First-principles data

DFT-r2SCAN predicts that La₂Ni₄AgSn₃ (space group P4̄m2, tetragonal) has a states at Fermi level with spin-orbit coupling of 0.71 per eV per atom.
DFT-r2SCAN gives Sr₂Ir₂AlSi (space group P4mm, tetragonal) a states at Fermi level with spin-orbit coupling of 0.46 per eV per atom.
r2SCAN+rVV10 gives BaAg₂SnTe₄ (space group I222, orthorhombic) a states at Fermi level with spin-orbit coupling of 0.03 per eV per atom.
DFT-r2SCAN predicts that NiIr₅Ga₆ (space group P2/m, monoclinic) has a states at Fermi level with spin-orbit coupling of 0.30 per eV per atom.
r2SCAN+U predicts that Bi2CuIrO6 (space group P-1) has a states at Fermi level with spin-orbit coupling of 0.26 per eV per atom.
DFT-r2SCAN predicts that NdPtSn (space group Pnma, orthorhombic) has a states at Fermi level with spin-orbit coupling of 0.53 per eV per atom.
DFT-r2SCAN predicts that FePd₅Te (space group P4/mmm, tetragonal) has a states at Fermi level with spin-orbit coupling of 0.55 per eV per atom.
DFT-r2SCAN gives Sr₂Pt₃CuSb₄ (space group P4̄m2, tetragonal) a states at Fermi level with spin-orbit coupling of 0.35 per eV per atom.